| Crystal | System | Theory | Remark | Enthalpy of mixing from the two-dimensional end members FeS and FeSe of the same structure type [meV atom⁻¹] |
|---|---|---|---|---|
| Fe4Se3S | sheet | PBEsol | doubtful: the cell and its end members may not have kept one structure | -3.952 |
| Fe4SeS3 | sheet | MACE-MPA-0 (machine-learned potential) | doubtful: the cell and its end members may not have kept one structure | 4.514 |